Simulation summary

When a C atom (in CH3; bonded to 3 H, and to O of the surface) of reacted CH2 (turned into CH3 (with H from the slab, on O)) on silanol-terminated SiO2 (α-cristobalite, (101) face) with 4.9 single ≡Si–OH sites per nm² (adsorbate coverage of 0.61 per nm²) is calculated with HSE06 ΔSCF on r²SCAN+rVV10 geometries (remark: not checked against measurements; other products may be lower), the C 1s binding energy shift relative to C bonded to 4 H in gas-phase CH4 is 1.57 eV.
When a C atom (in C2H6In; bonded to 3 H and In; one of 2 alike) of reacted InMe3 (split into C2H6FIn (with F from the slab, with no bond to the surface) and CH3 (on Si)) on Si(100)-(2×1), with one F on each dimer atom (coverage 0.85 per nm²) is calculated with HSE06 ΔSCF on r²SCAN+rVV10 geometries (remark: not checked against measurements; other products may be lower), the ΔE_B(C 1s) relative to gas-phase TMIn (C bound to 3 H and In) is 0.44 eV.
We ran HSE06 ΔSCF on r²SCAN+rVV10 geometries on a C atom (bonded to H and 2 C) of intact adsorbed hexafluoroacetylacetone (enol) on hydroxylated m-HfO2(-111) slab with 2.3 singly coordinated and 2.3 bridge-bonded OH groups per nm² of surface (adsorbate coverage of 0.76 per nm²) (remark: not checked against measurements; at best metastable, as a reacted form is lower; a bond of the surface opens) and found that its C 1s binding energy shift vs. C bound to H and 2 C in gaseous hexafluoroacetylacetone is -2.11 eV.
We ran PBEsol ΔSCF on r²SCAN+rVV10 geometries on a C atom (in C4H4S; bonded to H and C, and to 3 Ru of the surface) of reacted thiophene (rearranged) on bare Ru(0001) surface (adsorbate coverage of 0.99 per nm²) (remark: not checked against measurements; other products may be lower) and found that its core-level C 1s binding-energy shift (relative to C bonded to H, C and S in gaseous thiophene, after adding the adsorbate-free surface's work function) is -1.31 eV.
We ran PBEsol ΔSCF on r²SCAN+rVV10 geometries on a C atom (bonded to H and 2 C; one of 2 alike) of intact adsorbed (benzene)(1,3-cyclohexadiene)ruthenium on Mo(110) surface with a 1/2 ML (2×1) oxygen overlayer in threefold sites (adsorbate coverage of 0.89 per nm²) (remark: not checked against measurements; partly dissociated, with a bond stretched by over 18%; at best metastable, as a reacted form is lower) and found that its core-level C 1s binding-energy shift (relative to C bonded to H, 2 C and Ru in gaseous Ru(C6H6)(chd), 1.41, 1.42 and 2.21 Å from its heavy neighbours, after adding the adsorbate-free surface's work function) is -1.43 eV.
When a C atom (in C13H17HfO; bonded to 3 C) of the adsorbed product of the step O-H* + Hf(MeCp)2Me(OMe) → O-Hf(MeCp)2(OMe)* + CH4 on hydroxylated α-Al2O3(0001) (15.3 bridging OH/nm²) (adsorbate coverage of 0.73 per nm²) is calculated with r²SCAN ΔSCF on r²SCAN+rVV10 geometries (remark: not checked against measurements; the product may have lower forms), the core-level C 1s binding-energy shift (relative to C bonded to 3 C and Hf in gaseous Hf(MeCp)2Me(OMe)) is -2.70 eV, the initial-state part of the C 1s shift (relative to C bonded to 3 C and Hf in gaseous Hf(MeCp)2Me(OMe)) is -1.87 eV and the final-state (screening) part of the C 1s shift (relative to C bonded to 3 C and Hf in gaseous Hf(MeCp)2Me(OMe)) is -0.83 eV.